Calculated properties

NbO8TiV2 (P2/m), at p = 2.5 GPa by HSE06 → computed energy band gap 0.00 eV